Computed values

| Compound | Symmetry | Case | Method | Remark | ε(0) |
|---|---|---|---|---|---|
| RhMgCsCl6 | P312, #149 | - | DFT-PBEsol | - | 6 |
| HfSrSi2O7 | Cmcm, #63 | - | r²SCAN+D3(BJ) | - | 9 |
| LiLa2AuO2Se2 | P-4m2 | +0.8% biaxial strain in the (001) plane | DFT-PBEsol | doubtful | 23 |
| SnGeSe4 | C2, #5 | - | DFT-PBEsol | doubtful | 13 |
| Ca4MgTe5 | Immm | - | DFT-PBEsol | - | 20 |
| K2TeBr4I2 | I4/m, #87 | biaxially strained by -3% in the (001) plane | DFT-r2SCAN | - | 9 |
| Al2BaO4 | C2, #5 | -3.6% [001] uniaxial strain | DFT-r2SCAN | - | 11 |
| ScBiSbInO6 | R3, #146 | at p = 2 GPa | DFT-r2SCAN | - | 16 |
| HfCa6Se2S6 | Fm-3m, #225 | - | DFT-r2SCAN | - | 12 |
| Ga2MgSe2Te2 | C2, #5 | biaxially strained by -1% in the (100) plane | DFT-r2SCAN | - | 10 |
| Mg3NSb | Pm-3m, #221 | at p = 5 GPa | DFT-PBEsol | doubtful | 29 |
| Mg5OTe4 | I-4m2 | - | r²SCAN+D3(BJ) | - | 9 |